PtTi2Se2Te4 (space group P-6m2) was studied in mBEEF (remark: doubtful: it includes the strain energy of another functional's geometry), where its formation energy equals -0.41 eV/atom.
Within r2SCAN+rVV10, Br1 Po1 Sb1 (space group P3m1, trigonal) is found to have a formation energy of -0.46 eV/atom.
Within DFT-r2SCAN, KLaHf₂O₆ (potassium lanthanum hafnium oxide) (space group Fm3̄m, cubic) is found to have a formation energy of -3.56 eV/atom.
S1 Se1 Te2 Zn4 (space group Aem2, orthorhombic) was studied in DFT-HSE06, where its formation energy equals -0.73 eV/atom.
Within DFT (LDA), HfZrPtS3Se3 (space group Cm) (remark: doubtful: it includes the strain energy of another functional's geometry) is found to have a formation energy of -1.11 eV/atom.
Within DFT-HSE06, Eu2HgSeTe2 (space group I4/mmm) (remark: doubtful: it relaxed to a cell whose proportions differ from the given one's by over 8%) is found to have a formation energy of -1.28 eV/atom.
Within rev-vdW-DF2, MgAl₂HfO₆ (magnesium aluminum hafnium oxide) (space group P3̄m1, trigonal) is found to have a formation energy of -3.17 eV/atom.
Within SevenNet-0 (machine-learned potential), AgIn₂Br₇ (silver indium bromide) (space group R3̄m, rhombohedral) is found to have a formation energy of -0.60 eV/atom.
Within DFT (LDA), P2 Po3 (space group R3̄m, rhombohedral) is found to have a formation energy of 0.20 eV/atom.
In₂Ga₅P₇ (indium gallium phosphide) (space group R3m, rhombohedral) was studied in PET-OMat-S+D3(BJ) (machine-learned potential), where its formation energy equals -0.32 eV/atom.
Au₂Ag₃ intermetallic (space group Immm, orthorhombic) was studied in SCAN+rVV10 (remark: doubtful: it includes the strain energy of another functional's geometry), where its formation energy equals -0.08 eV/atom.
La2SiBr2 (space group R-3m) was studied in RPA@r2SCAN, where its formation energy equals -1.61 eV/atom.